Within DD-PBE0 on HSE06 geometries, a defect pair of a fluorine-on-oxygen substitution and a sulfur-on-oxygen substitution (F_O–S_O) in alpha-quartz SiO2 [P3221] (charge 0, spin 1/2, about C1 symmetry, nucleus: S with 2 Si at 2.07 to 2.11 Å, part of the defect, 2.11 Å from the atom with the most spin) (remark: this charge is never the stable one; the isotropic part lacks core polarization) is found to have an isotropic hyperfine parameter a for ³³S of 11.2 MHz and a ³³S axial hyperfine coupling constant b (where A∥ = a + 2b) of 15.9 MHz.